{"formula": "amorphous Si3N4 with 4.3 NH2 and 4.3 NH per nm²", "case": "N atom (in a molecule with no bond to the surface; bonded to 2 C and Si; one of 2 alike) of intact adsorbed SiMe2(NMe2)2, coverage 0.86 per nm²", "xc": "r2SCAN ΔSCF on r2SCAN+rVV10 geometries", "remark": "its lab check passed, but had no case like this; one small patch, and a learned potential made the glass; the surface is metastable, as it has a lower form", "E_B(N 1s) (adsorbate-free surface E_vac = 0, calibrated to one experimental line) [eV]": 403.05, "E_B(N 1s) − E_B(substrate N 1s) [eV]": 2.03, "N 1s CLS in the initial-state approximation, relative to the substrate peak [eV]": 1.25, "final-state component of the N 1s CLS (referenced to the substrate line) [eV]": 0.78}
{"formula": "OH-terminated m-HfO2(-111) (terminal OH: 2.3 nm⁻², bridging OH: 2.3 nm⁻²)", "case": "N atom (in C6H18N3Sn; bonded to 2 C and Sn, and to Hf of the surface; one of 2 alike) of the adsorbed product of the step O-H* + Sn(NMe2)4 → O-Sn(NMe2)3* + HNMe2, coverage 0.76 per nm²", "xc": "r2SCAN ΔSCF on r2SCAN+rVV10 geometries", "remark": "its lab check passed, but had no case like this; the product may have lower forms", "E_B(N 1s) (adsorbate-free surface E_vac = 0, calibrated to one experimental line) [eV]": 403.43}
{"formula": "AlN(10-10) with one NH2 on each surface Al atom and one H on each surface N atom", "case": "surface N atom (bonded to 2 H and Al, and to W of the adsorbate; donating an H bond to N; 0.2 Å above the adsorbate-free surface's top heavy atom) beside reacted WF6 (split into F5H2NW (with NH2 from the slab, on N) and F (on Al)), coverage 1.08 per nm²", "xc": "r2SCAN ΔSCF on r2SCAN+rVV10 geometries", "remark": "its lab check passed, but had no case like this; other products may be lower", "E_B(N 1s) (adsorbate-free surface E_vac = 0, calibrated to one experimental line) [eV]": 402.59, "E_B(N 1s) − E_B(substrate N 1s) [eV]": 1.72, "N 1s CLS in the initial-state approximation, relative to the substrate peak [eV]": 1.00, "final-state component of the N 1s CLS (referenced to the substrate line) [eV]": 0.72}